Calculated properties

## calcium phosphide (Ca$_{3}$P$_{4}$) (Fdd2), conduction electrons
r²SCAN+SOC results
remark: The undoped crystal's own electrons and holes change the coefficient by 10 μV/K or more up to 10¹⁸ per cm³ at 900 K, and the second set's often at heavier doping and lower temperature too. Those values hang on the gap, and on giving electrons and holes the same relaxation time. r2SCAN usually makes a gap too narrow. HSE06 gives these bands a gap of 1.47 eV
thermopower at 900 K for a doping level of 1e+18 cm⁻³: -580 μV K⁻¹
thermopower at 900 K for a doping level of 1e+19 cm⁻³: -500 μV K⁻¹
thermopower at 900 K for a doping level of 1e+20 cm⁻³: -305 μV K⁻¹
thermopower at 900 K for a doping level of 1e+21 cm⁻³: -120 μV K⁻¹

## potassium magnesium chloride (KMgCl$_{3}$) (P4/mbm), p-type carriers
r²SCAN+SOC results
thermopower at 900 K for a doping level of 1e+18 cm⁻³: 802 μV K⁻¹
thermopower at 900 K for a doping level of 1e+19 cm⁻³: 604 μV K⁻¹
thermopower at 900 K for a doping level of 1e+20 cm⁻³: 406 μV K⁻¹
thermopower at 900 K for a doping level of 1e+21 cm⁻³: 213 μV K⁻¹

## Sr-Mg-Bi compound Sr$_{2}$MgBi$_{2}$ (Cmc2$_{1}$), p-type carriers
HSE06+SOC results
thermopower at 900 K for a doping level of 1e+18 cm⁻³: 19 μV K⁻¹
thermopower at 900 K for a doping level of 1e+19 cm⁻³: 336 μV K⁻¹
thermopower at 900 K for a doping level of 1e+20 cm⁻³: 183 μV K⁻¹
thermopower at 900 K for a doping level of 1e+21 cm⁻³: 53 μV K⁻¹

## mercury tin sulfide (HgSnS) (P2$_{1}$/m), p-type carriers
r²SCAN+SOC results
remark: The undoped crystal's own electrons and holes change the coefficient by 10 μV/K or more up to 10²⁰ per cm³ at 300 K, up to 10²⁰ at 600 K and up to 10²⁰ at 900 K, and the second set's often at heavier doping and lower temperature too. Those values hang on the overlap, and on giving electrons and holes the same relaxation time. r2SCAN can close a real gap. HSE06 gives these bands no gap
thermopower at 900 K for a doping level of 1e+18 cm⁻³: 28 μV K⁻¹
thermopower at 900 K for a doping level of 1e+19 cm⁻³: 32 μV K⁻¹
thermopower at 900 K for a doping level of 1e+20 cm⁻³: 62 μV K⁻¹
thermopower at 900 K for a doping level of 1e+21 cm⁻³: 54 μV K⁻¹